First-principles data

[r2SCAN meta-GGA] scheelite-type CaMoO4 (space group I41/a, #88), (001) biaxial strain, ε = -1%: E_strain = 1.494 meV per atom, half-trace of the in-plane stress tensor (compression negative) = -1.891 GPa
[PET-OMat-S (machine-learned potential)] Co2ScSn (space group Fm-3m, #225), (001) biaxial strain, ε = +3%: E_strain = 18.73 meV per atom, half-trace of the in-plane stress tensor (compression negative) = 6.483 GPa
[N12] SSeTe2Zn4 (space group Cm, #8), [010] axis strained by +3%, remaining dimensions unchanged: E_strain = 5.536 meV per atom, applied uniaxial stress (σ > 0 for tension) = 2.656 GPa
[r2SCAN meta-GGA] ordered AlP0.8Sb0.2 (space group R3m, #160), (0001) biaxial strain, ε = +1%: E_strain = 2.423 meV per atom, half-trace of the in-plane stress tensor (compression negative) = 1.739 GPa
[PET-OMat-S (machine-learned potential)] GaAl2N3 (space group P63mc), +1% biaxial strain in the (0001) plane: E_strain = 2.930 meV per atom, half-trace of the in-plane stress tensor (compression negative) = 4.188 GPa
[MACE-MPA-0 (machine-learned potential)] CuIr2Zn (space group P4mm, #99), [100] axis strained by +1.5%, remaining dimensions unchanged: E_strain = 3.809 meV per atom, applied uniaxial stress (σ > 0 for tension) = 5.774 GPa
[r2SCAN meta-GGA] CdAlSiN3 (space group P21), -1.5% biaxial strain in the (100) plane: E_strain = 6.120 meV per atom, half-trace of the in-plane stress tensor (compression negative) = -5.793 GPa
[DFT-LDA] Hf3N4 (space group C2/m, #12), (001) biaxial strain, ε_∥ = -2.25%, ε_⊥ = 0: E_strain = 22.03 meV per atom, half-trace of the in-plane stress tensor (compression negative) = -13.11 GPa